DFT results

Task: estimate the HSE06 hybrid DFT result for chalcopyrite CuGaTe2 in I-42d.
Answer: highest principal lattice thermal conductivity at 300 K from the Peierls–Boltzmann equation with the HSE06 hybrid functional 10.24 W/mK

Q: What does r²SCAN+rVV10 give for cubic Sb5S8 in No. 216?
A: The E_form is -0.18 eV per atom.